1. SnSiO4 (P63): MACE-MPA-0 (machine-learned potential) (remark: without LO-TO splitting) highest phonon wavenumber at q = 0 (without LO–TO splitting) 1062 cm⁻¹